{"formula": "Si (silicon)", "case": "complex of a substitutional germanium atom and a carbon interstitial defect, charge +1, spin 1/2, about Cs symmetry, nucleus: Si with 4 Si at 2.29 to 2.36 Å, 3.39 Å from the atom with the most spin, mean of 2 alike", "xc": "DD-PBE0 on HSE06 geometries", "remark": "sensitive to the k-mesh; rough, as it's sensitive to the k-mesh; the isotropic part lacks core polarization", "²⁹Si a_iso [MHz]": -33.4, "anisotropic HF interaction constant b for ²⁹Si (defined by A∥ = a + 2b) [MHz]": -5.09}
{"formula": "CH3OH adsorbed on Ru(10-15) precovered with 1.8 PhEt per nm²", "case": "1.69 nm² cell, PhEt: ethylbenzene", "xc": "RPBE//rev-vdW-DF2", "remark": "the same calculation in rev-vdW-DF2 missed its lab check on clean surfaces; the clean surface's cell may differ in width", "ΔΔE_ads vs. clean surface (positive = weaker binding) [eV]": 0.52}
{"formula": "gas-phase dissociative ionization e⁻ + Ni(OH)(Me-amd) → Ni(OH) + Me-amd⁺ (rearranged) + 2 e⁻", "case": "Me-amd: N,N'-dimethylacetamidinato", "xc": "PBE0-D3(BJ)//ωB97X-D3(BJ)", "remark": "not checked against measurements", "thermodynamic threshold energy at 0 K [eV]": 11.85}
{"formula": "monoclinic hafnia", "sg": "P21/c, no. 14", "case": "complex of hafnium-site silicon and a vacant oxygen site, charge -1, spin 1/2, on the O site with 3 Hf at a mean 2.08 Å, about C1 symmetry, nucleus: O with 3 Hf at 2.04 to 2.14 Å, 2.88 Å from the atom with the most spin", "xc": "r2SCAN on HSE06 geometries", "electric quadrupole interaction constant eQV_zz/h of O-17 [MHz]": -0.93, "∫(ρ↑ − ρ↓) dV over the atom's Voronoi cell [electrons]": 0.023}
{"formula": "wurtzite-type Ga0.75Sc0.25N with gadolinium substituted on 2.08% of the cation sites", "case": "zero stress, one Ga35Sc12GdN48 special quasirandom structure (SQS)", "xc": "r2SCAN+rVV10", "calculated density [g/cm3]": 5.434, "ω_eff,⊥ of the polar phonons (⊥ c) [cm-1]": 538, "effective polar phonon frequency along c [cm-1]": 472}
{"formula": "amorphous In-Zn oxide (In:Zn = 1:1)", "case": "O atom (bonded to 4 In; 2.35 Å from the defect) at an O vacancy (charge 0; the missing O was bonded to 4 In; nearest metals In at 1.9 Å, In at 2.1 Å, In at 2.2 Å, In at 2.4 Å and Zn at 3.5 Å)", "xc": "HSE06 on r2SCAN geometries", "remark": "such values missed their lab check; a learned potential made the glass; it may ionize in a larger cell", "¹⁷O NMR quadrupolar coupling parameter C_Q [MHz]": 2.47}
{"formula": "gas-phase oxidative addition Ru(dmbd)(CO)2 + H2 → RuH2(dmbd)(CO)2", "case": "dmbd: 2,3-dimethylbutadiene", "xc": "PBE0-D3(BJ)//ωB97X-D3(BJ)", "remark": "the same calculation in ωB97M-V missed its lab check on activation energies; a lower saddle may exist", "298 K enthalpy of the transition structure for elementary step 2 of 2 on the singlet PES relative to infinitely separated reactants [kJ/mol]": -50.3}
{"formula": "free-standing (101) slab of polar orthorhombic (Pca21) ZrO2 with 8 cation layers", "case": "polar axis along c, NH substituted for O, 3 per face per 37 Å² cell, face polarity as cut", "xc": "r2SCAN+rVV10", "remark": "not checked against measurements; the film left that phase as it relaxed, and what it became depends on the search; sensitive to the arrangement of H", "difference in vacuum energy level, positively poled face minus negatively poled face [eV]": 0.00}
{"formula": "amorphous Si3N4, surface groups: 4.3 NH2/nm² + 4.3 NH/nm²", "case": "reaction N-H* + Ru(EtCp)2 → N-Ru(EtCp)* + EtCpH (Ru(EtCp)2 = bis(ethylcyclopentadienyl)ruthenium) at a full inhibitor layer of benzotriazole (bound by benzotriazole + NH2* → C6H4N3* + NH3; 3.4 per nm²), less one molecule per cell,, in-plane cell area 1.16 nm²", "xc": "rev-vdW-DF2//r2SCAN+rVV10", "remark": "not checked against measurements; its edge-sharing tetrahedra may be unusually reactive; one patch of a glass that a learned potential made; the slab has a lower form", "transition-state energy referenced to the reactants at infinite separation [eV]": 2.00, "reaction barrier from the adsorbed state [eV]": 2.94, "change in transition-state energy on inhibition, inhibited minus uninhibited, most favourable site on each surface [eV]": 0.38, "reaction energy with the products still adsorbed, referenced to the separated reactants [eV]": 1.14, "ΔE, separated reactants → separated products [eV]": 1.93}
{"formula": "amorphous InZnO_x (In/Zn = 1/5)", "case": "O atom (bonded to 2 In and 2 Zn; 3.07 Å from the defect) at an O vacancy holding one H (charge +1; as H on metal; the missing O was bonded to 3 In; nearest metals In at 2.1 Å, In at 2.2 Å, In at 2.9 Å, In at 3.5 Å and Zn at 3.6 Å)", "xc": "HSE06 on r2SCAN geometries", "remark": "such values missed their lab check; a learned potential made the glass", "¹⁷O NMR quadrupolar coupling parameter C_Q [MHz]": -3.53}
{"formula": "dehydrated amorphous SiO2 with strained, exposed Si sites and 1.4 free OH/nm²", "case": "surface O atom (bonded to Si, and to Si of the adsorbate; 0.9 Å below the adsorbate-free surface's top heavy atom) beside reacted SiH(NMe2)3 (split into C4H13N2Si (on O) and C2H6N (on Si)), adsorption density 0.69 nm⁻²", "xc": "HSE06 ΔSCF on r2SCAN+rVV10 geometries", "remark": "its lab check passed, but had no case like this; one small patch, and a learned potential made the glass; the surface is metastable, as it has a lower form; other products may be lower", "oxygen 1s ionisation energy referred to the adsorbate-free surface's vacuum level after calibration against a single measured line [eV]": 537.57, "O 1s binding energy shift relative to the substrate peak [eV]": -0.59}
{"formula": "GaN (gallium(III) nitride)", "case": "complex of gallium-site silicon and a vacant nitrogen site, spin-polarized, total moment 1 μB at charge state +3 and 0 μB at charge state +2, not the lowest-energy structure but a metastable one at charge state +3", "xc": "r2SCAN", "remark": "one charge is never the lowest (negative U); the pair isn't bound at some charges; one charge would lose its carrier to a band; such barriers missed their lab check, and real ones can be far lower", "height of the crossing point above the initial-state minimum in the configuration coordinate diagram, hole capture at q = +2 [eV]": 0.49}
{"formula": "cubic Mo (molybdenum)", "sg": "Im-3m, no. 229", "case": "substitutional platinum atom", "xc": "LAK + defect scattering theory", "residual resistivity per atomic percent in the dilute limit [μΩ cm per at.%]": 7.32}
{"formula": "single antimony atom substituted into the rhodium lattice 1.2 Å beneath the (110) face", "xc": "rev-vdW-DF2", "height h of Sb above the top atoms of the bare surface [Å]": -0.94, "distance of Sb from the ideal lattice position [Å]": 0.26, "distance between Sb and the closest Rh atom [Å]": 2.64, "Sb Bader charge [e]": 0.71, "max. host atom displacement [Å]": 0.14}
{"formula": "monoclinic InGaZnO4 (IGZO)", "sg": "P2/m, no. 10", "case": "complex of oxygen-site fluorine and a fluorine interstitial defect, cation-ordered structure, lowest-energy configuration for each charge state", "xc": "DD-r2SCAN", "remark": "not checked against measurements", "relaxation volume at charge +1, Fermi level at the top of the valence band [Å³]": 12.3, "relaxation volume of the defect with charge +1, electron chemical potential at the CBM [Å³]": 16.0}
{"formula": "Ag ad-cluster of 5 atoms on W(110)", "case": "putative global minimum, unreacted with the surface", "xc": "PBEsol", "remark": "the same calculation in r2SCAN+rVV10 missed its lab check", "island binding energy per atom with respect to well-separated adatoms (> 0 if bound) [eV]": 0.14, "energy to remove one atom from the cluster as an isolated adatom [eV]": 0.22, "energy per atom relative to the bulk metal [eV]": -0.16, "Eb/n relative to isolated gas-phase atoms (positive = bound) [eV]": 3.25, "energy cost of dividing into two surface-bound clusters with 3 and 2 atoms [eV]": 0.32}